(CH3)2NNH2 adsorbed on Ru(0001) precovered with 0.6 cymene per nm² (1.59 nm² cell, cymene: p-cymene) was studied in rev-vdW-DF2, where its shortest N–Ru bond length between adsorbate and surface equals 2.19 Å, its r(C–N) within the adsorbate equals 1.48 Å and its N–N bond length in the adsorbate equals 1.48 Å.